Computed values

Crystal; Symmetry; Method; Nv*K* for holes (p = 10²⁰ cm⁻³, T = 600 K)
WSi2; C222; Boltzmann transport at a constant relaxation time (r²SCAN's bands fitted to HSE06's, with spin-orbit coupling); 1.2